{"formula": "bare, unpassivated amorphous InGaZnO4", "case": "surface Zn atom (bonded to 4 O; 1.4 Å below the adsorbate-free surface's top heavy atom) beside reacted SiH2I2 (split into H2ISi (on O) and I (on Zn)), coverage 0.86 per nm²", "xc": "PBEsol ΔSCF on r2SCAN+rVV10 geometries", "remark": "its lab check passed, but had no case like this; one small patch, and a learned potential made the glass; its calibration, in a metal, may not carry over; other products may be lower", "core-level Zn 2p3/2 binding energy (from the vacuum level of the adsorbate-free surface, calibrated to one measured line) [eV]": 1027.19}